{"compound": "LiCuI2", "space_group": "I-42d", "system": "(103) surface plane", "method": "r2SCAN+rVV10", "surface energy per unit area [J/m^2]": 0.28}